Formula	Symmetry	System	Theory	Remark	Distance between the Ir-Ir neighbours that the load stretches most (at 8.8% tensile strain) [Å]	Distance between the Ir-Ir neighbours that the load stretches most (at 10% tensile strain) [Å]	Distance between the Ir-Ir neighbours that the load stretches most (at 11.2% tensile strain) [Å]	Distance between the Ir-Ir neighbours that the load stretches most (at 12.5% tensile strain) [Å]
Ir	Fm-3m, No. 225	in tension along [210], other stresses relaxed	r2SCAN	past the first instability in r2SCAN	2.933	2.968	3.005	3.043